vdW-DF-cx gives a slab cut parallel to the (110) plane of ZrRhCuIn (ca. 9 Å thick, outermost copper exchanged for gold) a density of states within about 0.2 eV of the Fermi level of 0.711 states/eV per atom. r2SCAN gives tetragonal Sc₂FeAl₄Si₂ [#139] a density of states within about 0.4 eV of the Fermi level of 0.403 states/eV per atom. HSE06 predicts that the (10-10) surface of Nb2V3Al [P63/mmc] (8.4 Å film) has a density of states within about 0.2 eV of the Fermi level of 0.796 states/eV per atom. HSE06 predicts that a neutral O interstitial in V3P [Pm-3n] (32-atom cell, V-rich) (remark: doubtful: it includes the strain energy of another functional's geometry) has a defect formation energy of -0.17 eV. LDA predicts that hexagonal SrRhAs [#194] has a density of states within about 0.4 eV of the Fermi level of 0.774 states/eV per atom. r2SCAN gives cubic PbSO [#198] an energy of formation of -0.40 eV/atom. r2SCAN+rVV10 gives the (010) surface of orthorhombic Nb₂WTiO₈ [#65] (film 10.3 angstroms in thickness) a density of states within about 0.2 eV of the Fermi level of 0.506 states/eV per atom. PBEsol gives Sn_Cd× in tetragonal CdSnBi₂ [#122] (supercell size: 32 atoms, reference: pure elements) (remark: doubtful) a defect formation energy of 0.27 eV. WC predicts that NaLiTeF6 [P312] (remark: doubtful: the cell and its end members may not have kept one structure) has an energy of mixing from Li2TeF6 and Na2TeF6 in the P312 structure of 27.31 meV/atom. r2SCAN+SOC predicts that the (100) surface of BaAu3Ge [I4mm] (9.5 Å film) has a work function of 3.69 eV. SOGGA gives tetragonal WPd₅Cu₄ [#123] a density of states within about 0.2 eV of the Fermi level of 0.656 states/eV per atom. PBEsol gives Ge_Si in hexagonal YCuSi [#194] (substituted fraction x = 1/8) a substitution energy of -0.05 eV. PBEsol gives Mn_Ru in hexagonal Ru₃Pt [#194] (Mn doping level: 16.7%) a lattice constant a of 5.398 Å, a lattice constant c of 4.291 Å, a mean distance from the doped site to its 12 nearest neighbours of 2.671 Å and a change in volume per atom of -1.412 %. PBEsol predicts that Mo substituting for Al in YAlO3 [Pnma] (1 in 8) has a net spin moment of the cell of 3 μB. LDA predicts that the (11-20) surface of hexagonal BaCaAs₂ [#187] (film 9.4 angstroms in thickness) (remark: doubtful: it includes the strain energy of another functional's geometry) has a surface energy of 0.81 J/m2. SevenNet-l3i5 (machine-learned potential) predicts that the (110) surface of tetragonal Sr₂AgZn [#123] (film 8.2 angstroms in thickness) has a surface energy of 0.28 J/m2.